Bi$_{2}$SbTe$_{4}$ [Imma]
functional: AM05
remark: doubtful: it includes the strain energy of another functional's geometry
mixing energy relative to Bi$_{3}$Te$_{4}$ and Sb$_{3}$Te$_{4}$ in the Cmmm structure: -0.867 meV atom⁻¹